Compound; Space group; System; Theory; Remark; Result
substitutional Ru on the Co site at the coincidence-site-lattice interface between Si-terminated CoSi2(111) and bilayer graphene; -; solute coverage of one atom per 1.10 nm², surface unit cells matched 3:7, relative rotation 10.9°, 0.1% and 0.1% strain on graphene; r²SCAN+rVV10; "not checked against measurements; an idealized interface, with no sites tried inside the graphene"; surface segregation energy of a substitutional solute from bulk CoSi2 onto the CoSi2 fracture surface (< 0 when bound) -0.49 eV
monoclinic ZrO2; P21/c; F on O's site next to Ga on Zr's site, charge 0, on the O site with 3 Zr at 2.05 to 2.16 Å, atom: Ga with 5 O at 1.91 to 2.06 Å and 1 F at 2.32 Å, part of the defect; DFT (r2SCAN); -; QTAIM atomic charge of Ga in the ground state 1.99 e
V_O in a monoclinic-HfO2(001) stack between Ti3AlC(001) electrodes; -; N = 7.5×10¹³ cm⁻², m-HfO2 site coordinated to 4 Hf, 6.7 Å from the electrode's outermost plane at interface 2; DFT (r2SCAN); "one site in one model; not checked against measurements"; "E^f at EF of the metal electrode, vs. O2 molecules 6.70 eV; O scavenging energy with the electrode interior taking up this site's O interstitially (negative = energy gain) 2.54 eV; E_scav(O), this site → pre-existing V_C in the electrode (negative = exothermic) 1.08 eV; O transfer energy from this site to the nearer interface (negative = favourable) 1.31 eV"
interstitial F atom in the subsurface layers of the Al/Ni-terminated NiAl(110) slab; -; weakest-bound of 4 F_ads per cell (5.7 nm⁻²) taken to its lowest-energy site with depth between 2.15 and 4.3 Å, the rest remaining F_ads; RPBE on rescaled rev-vdW-DF2 geometries; "the same calculation in rev-vdW-DF2 missed its lab check on pure metals; metastable, as a structure with a displaced host atom lies over 1 eV lower"; energy referenced to fluorine adsorbed on the surface 3.23 eV